thorium brannerite (ThTi2O6), +3% uniaxial deformation along [001] by DFT-r2SCAN (remark: doubtful) -> average electron effective mass 1.90 m0
YPaO4 [I41/amd], +4.5% biaxial strain in the (001) plane, other dimensions held by DFT-PBEsol -> average electron effective mass 2.52 m0
Mg2ZrTiO6 [No. 123] by DFT-PBEsol -> average electron effective mass 0.27 m0
BiPb2TaO6 [No. 225] by RPBE -> average electron effective mass 0.35 m0
In4Ga2P3As3 [No. 8], -1.5% equibiaxial strain in (001) by DFT-PBEsol (remark: doubtful: the gap is so narrow that the bands may be inverted) -> average electron effective mass 0.03 m0
NaLi3C2O6 [No. 12], 8 GPa by DFT-PBE -> average electron effective mass 1.91 m0
SiGe [C2/m], +0.75% biaxial strain in the (100) plane by GLLB-SC -> average electron effective mass 0.30 m0
Ca2PH [No. 156] by DFT-PBE -> average electron effective mass 1.17 m0
Hf3ZrO8 [P-42m] by DFT-PBEsol -> average electron effective mass 0.85 m0
Zr2Sn2S7Se [No. 156], 0.5 GPa by r²SCAN+rVV10 -> average electron effective mass 0.61 m0
Li4Cl3Br [C2/m] by DFT-PBE -> average electron effective mass 0.45 m0
hexagonal lanthana [No. 164], -1.5% equibiaxial strain in (0001) by DFT-PBE -> average electron effective mass 1.32 m0